Computed values

Compound, Space group, System, Theory, Remark, Result
triclinic Al2AsIn2Sb3, #1, "neutral interstitial As (As_{i}), 32-site supercell", RS-DDH, -, theoretical widest band gap in the vicinity of the Fermi level 0.581 eV; theoretical E_LUMO − E_HOMO 0.581 eV; total magnetic moment per cell 1 μ_B; largest local spin magnetic moment μ_spin 0.212 μ_B
MgZr3C2, P63/mmc, "neutral C interstitial, 36-atom cell", LDA, -, electronic density of states near the Fermi level (within about 0.4 eV) 0.525 states/eV per atom
orthorhombic CaIn2LaNi4, #25, "neutral Ni-on-Ca antisite (Ni_{Ca}), 32-site supercell", r²SCAN, -, electronic density of states near the Fermi level (within about 0.4 eV) 0.759 states/eV per atom
trigonal CuInLu, #157, -, optB88-vdW, -, electronic density of states near the Fermi level (within about 0.4 eV) 0.422 states/eV per atom
FeIr2Rh, I4/mmm, "(100) surface, 5.7 Å film", r²SCAN, -, electronic density of states near the Fermi level (within about 0.2 eV) 1.118 states/eV per atom; spin polarisation of the electronic states near the Fermi level -15.61 %; largest local spin magnetic moment μ_spin 3.395 μ_B
NpO5Se, -, "N at the O position (N_{O}) (site 3 of 3) in a sheet, N doping level: 5%", GGA-PBEsol, -, total magnetic moment per cell 3 μ_B; largest local spin magnetic moment μ_spin 0.760 μ_B
KAgCO3, Pcca, "neutral C vacancy, 24-atom cell", r²SCAN, -, mean outward relaxation of the nearest neighbours around the defect -0.141 Å; maximum displacement of a host atom from its unrelaxed position 0.484 Å
rhombohedral PSe2Ti2, #166, "atomically thin sheet, 2-layer-thick film", rVV10, -, work function φ 5.46 eV
monoclinic FeNi6Pt2, #12, "(100) surface, 7.7 Å thick layer", LDA, doubtful: it includes the strain energy of another functional's geometry, γ_surf 3.22 J/m2
orthorhombic HfZr2, #63, "(001) surface, 7.6 Å thick layer", r²SCAN, -, work function φ 4.27 eV
monoclinic Ga4InNP3Sb, #8, -, WC, doubtful: it includes the strain energy of another functional's geometry, formation energy from the elements -0.21 eV per atom
ScPt5Pd2, C2/m, "Ni substituting for Pt (next to 8 Pt and 4 Sc), 1 in 20", PET-OMat-S (machine-learned potential), -, substitution energy E_sub 0.48 eV
orthorhombic Cu4GeLa2P2Sb, #24, -, HSE, -, formation energy from the elements -0.74 eV per atom
orthorhombic AlAsGaN, #17, "neutral Ga monovacancy (V_{Ga}), 32-site supercell", r2SCAN+D3(BJ)-ATM, -, electronic density of states near the Fermi level (within about 0.4 eV) 0.163 states/eV per atom
monoclinic N2Te3Y4, #12, "(010) surface, 4.0 Å thick layer", HSEsol, -, theoretical lowest direct bandgap 2.909 eV
LaCo4B4, P42/n, "(001) surface, 7.5 Å film", LDA, -, electronic density of states near the Fermi level (within about 0.2 eV) 0.638 states/eV per atom
tetragonal HfMoO4, #141, "neutral Mo-on-Hf antisite (Mo_{Hf}), 24-site supercell", TASK, -, total magnetic moment per cell 10.01 μ_B; largest local spin magnetic moment μ_spin 1.950 μ_B
trigonal Fe5Si, #164, -, MACE-MPA-0 (machine-learned potential), -, wavenumber of the lowest-lying optical phonon at the Brillouin zone centre (negative if imaginary) 173.3 1/cm
SrAu3Si2, C2/m, "(100) surface, 21.9 Å film", WC, -, electronic density of states near the Fermi level (within about 0.2 eV) 0.338 states/eV per atom
trigonal BaSi2, P-3m1, "neutral Ni interstitial, 54-atom cell", AM05, -, electronic density of states near the Fermi level (within about 0.4 eV) 0.322 states/eV per atom
monoclinic Cd2Te3Zn, #9, "Ag at the Cd position (Ag_{Cd}) (site 1 of 2), substitution level 1/12", r²SCAN, -, lattice parameter along the a axis 7.802 Å; unit-cell edge length b 13.61 Å; length of lattice vector c 7.797 Å; mean dopant–neighbour distance over the 4 closest atoms 2.778 Å; volumetric strain based on volume per atom -0.728 %
tetragonal Hg2Nb3, #139, -, HSE, -, cell volume per atom 19.1 Å³ per atom
rhombohedral NSnY2, #166, "(11-20) surface, 3.5 Å thick layer", GGA-PBEsol, -, work function φ 2.75 eV
LiCN4H2O, -, "B at the C position (B_{C}) in a sheet, substitution level 1/4", HISS, doubtful, ionization energy 5.85 eV
orthorhombic CaGaIrSn, #36, -, PET-OMAD-S (machine-learned potential), -, bulk elastic modulus 75 GPa
monoclinic Au2Cu2PdZn2, #12, "Hg at the Zn position (Hg_{Zn}), substitution level 1/8", GGA-PBEsol, -, electronic density of states near the Fermi level (within about 0.4 eV) 0.309 states/eV per atom
orthorhombic InLuPd6Sc3Y, #44, -, r²SCAN, -, theoretical energy gap 0.00 eV
rhombohedral Cl6MoNa, #148, "neutral Na-on-Mo antisite (Na_{Mo}), vs. pure elements, 32 atoms/cell", GGA-PBEsol, -, E_form 3.87 eV
Sc2AgAuAl2, P3, -, HSE, -, cell volume per atom 18.5 Å³ per atom
orthorhombic Si6TaVW, #42, "(110) surface, 7.9 Å thick layer", r2SCAN+SOC, -, electronic density of states near the Fermi level (within about 0.2 eV) 0.450 states/eV per atom
Fr2PtH4, I4/mmm, "neutral H vacancy, 28-atom cell, from the pure elements", GGA-PBEsol, -, E_form 1.53 eV
hexagonal InLaNi, #189, "(10-10) surface, 19.2 Å thick layer", r²SCAN, -, electronic density of states near the Fermi level (within about 0.2 eV) 0.820 states/eV per atom